{"formula": "Ge4SiO4TeSe5", "sg": "C2", "xc": "r2SCAN with the gap of HSE06, with independent particles", "film extinction coefficient at 193 nm": 1.19, "Re(ñ) of the film at 193 nm": 2.33}
{"formula": "TaCuSi", "sg": "Pnma", "xc": "r2SCAN, with independent particles", "film extinction coefficient at 193 nm": 2.47, "Re(ñ) of the film at 193 nm": 2.32, "thickness needed to block 193 nm light to OD 3 [nm]": 42}